Simulation summary

FrInO2 in I-42d, tetragonal, (110) facet, 20.2 Å slab | r2SCAN+rVV10 | surface formation energy: 0.92 J m⁻²